Computed values

(10$\bar{1}$0) surface of GaN with one NH$_{2}$ group bound to each outermost gallium atom and one hydrogen atom to each outermost nitrogen atom, C atom (in C6H6N; bonded to N and 2 C) of the adsorbed product of the step NH2* + aniline → NHPh* + NH3, coverage 1.01 per nm² by r2SCAN ΔSCF on r2SCAN+rVV10 geometries (remark: not checked against measurements; the product may have lower forms) → shift in carbon 1s binding energy from that of carbon bonded to nitrogen and 2 carbon atoms in aniline vapour -1.78 eV, initial-state part of the C 1s shift (relative to C bonded to N and 2 C in gaseous aniline) -0.43 eV, final-state (screening) part of the C 1s shift (relative to C bonded to N and 2 C in gaseous aniline) -1.35 eV